When Ti$_{3}$Ni$_{2}$Cu$_{3}$ [#189] is calculated with DFT-r2SCAN, the permittivity at 633 nm (ε1) is 0.21 and the permittivity at 633 nm (ε2) is 22.
When Ba$_{4}$CuRe$_{2}$O$_{12}$ [#12] is calculated with DFT-r2SCAN, the volume is 13.8 Å³/atom.
We ran DFT-r2SCAN on K5V3O10 [P41212] and found that its bulk over shear modulus is 2.00, its longitudinal sound speed is 4.49 km/s, its transverse sound speed is 2.46 km/s, its mean sound speed is 2.74 km/s, its Debye temperature is 316 K and its minimum lattice thermal conductivity is 0.78 W/(m K).
We ran r²SCAN+rVV10 on (NH$_{4}$)$_{2}$TeBr$_{6}$ [#225] and found that its field gradient Vzz (N) is 0.00 ×10²¹ V/m², its field gradient Vzz (H) is 3.10 ×10²¹ V/m², its field gradient's asymmetry (H) is 0.00, its quadrupole coupling size (H) is 0.214 MHz, its highest NQR line (H) is 0.160 MHz and its field gradient Vzz (Te) is 0.00 ×10²¹ V/m².
When Mo$_{2}$Pd$_{8}$Cu [#12] is calculated with DFT-r2SCAN, the elastic constant (C44) is 113 GPa, the elastic constant (C55) is 54.7 GPa, the elastic constant (C66) is 106 GPa, the elastic constant (C15) is -14.9 GPa, the elastic constant (C25) is -2.5 GPa and the elastic constant (C35) is 11.9 GPa.
We ran DFT-HSE06 on Tl2Fe(SO4)2·6H2O [P21/c] and found that its computed band gap is 3.88 eV.
When SrMgCu [#189] is calculated with DFT-r2SCAN (remark: metallic, and in good metals electrons carry most of the heat), the bulk over shear modulus is 2.60, the longitudinal sound speed is 3.73 km/s, the transverse sound speed is 1.88 km/s, the mean sound speed is 2.11 km/s, the Debye temperature is 213 K and the minimum lattice thermal conductivity is 0.48 W/(m K).
We ran DFT-r2SCAN on BaCaAu$_{10}$ [#47] and found that its volume is 21.4 Å³/atom.